First-principles data

| crystal | case | functional | remark | change in phosphorus 2p binding energy from its perfect-crystal value [eV] |
|---|---|---|---|---|
| 3C-GaP | pair made of Mg incorporated on the Ga sublattice and a Ga-site vacancy (MgGa–VGa), charge -2, atom: P with 2 Ga at 2.40 to 2.41 Å, 1 P at 2.42 Å and 1 Mg at 2.69 Å, 1.8 Å from the defect | HSE06 ΔSCF on r2SCAN geometries | such values missed their lab check, which had only other elements; one k-point can split like atoms by about 0.3 eV | -0.26 |